First-principles data

Compound; System; Functional; Remark; log₁₀ of the surface reaction probability per collision from the gas phase at 300 °C
reaction Co(tmeda)Cl2* → Co(tmeda)Cl* + Cl* on Si-terminated CoSi2(111) precovered with 6.1 Co per nm²; 1.49 nm² cell, tmeda: tetramethylethylenediamine; harmonic transition-state theory on rev-vdW-DF2; "this method missed its lab check on clean surfaces' barriers; the saddle has no imaginary mode on a rigid slab; may be too fast, as any rise to the separated fragments isn't counted"; 0.0